Compound, Symmetry, Case, Functional, Remark, Result
K3Mo4O12, R-3, -, HSE06 hybrid DFT, -, formation energy -2.04 eV/atom
orthorhombic SiC2, "Pna2_1, no. 33", -, r2SCAN meta-GGA, -, "density-of-states mass of the electrons 1.59 mₑ; density-of-states mass of the holes 0.55 mₑ; electrons' least distance to the next band, among the states near their edge 0.18 eV; electron mass in the lightest direction 0.58 mₑ; electron mass in the heaviest direction 0.71 mₑ; distance from the electrons' edge to the other spin's 0.00 eV"
TlLaCu6Al8O24, Pm-3, neutral O vacancy, r2SCAN meta-GGA, -, change of the net moment by a vacancy 0.00 μB
rhombohedral YNHCl(0001) surface, "R-3m, no. 166", -, r²SCAN+D4, -, ionization energy 7.12 eV
rhombohedral Th2CAs, "R-3m, no. 166", element: C, "r²SCAN, with a core hole", -, mean C 1s binding energy with a core hole 281.61 eV; range of the C 1s binding energies over the sites 0.00 eV
orthorhombic Ir2Ga, "Pbam, no. 55", -, r2SCAN meta-GGA, -, density 17.89 g/cm³; energy above competing phases 26 meV/atom; cohesive energy 5.96 eV/atom; states at Fermi level 0.41 per eV per atom
orthorhombic ReGaSi(1 1 1) surface, "Fdd2, no. 43", -, r2SCAN meta-GGA, may be polar, surface energy 1.81 J/m2
monoclinic Sr5LaAlHf3Ge2O18, "P2_1/m, no. 11", -, "r²SCAN, of the electrons alone, at long wavelengths", -, birefringence 0.018; refractive index 2.017
SrBi12Sc10HfO36, P1, -, r²SCANh, -, formation energy -2.51 eV/atom
LaRh6GeAs3, P-6m2, -, r2SCAN meta-GGA, -, bulk modulus 189 GPa
tetragonal ScFe2Co4Pt9(1 1 4) surface, "P4/mmm, no. 123", -, r2SCAN meta-GGA, -, adsorption energy of whole H2O in r2SCAN -1.05 eV
trigonal Ti2WC3(01-12) surface, "P-3m1, no. 164", -, PET-MAD, -, "adsorption energy of whole N2 by a learned potential, which relaxed the structures -0.30 eV"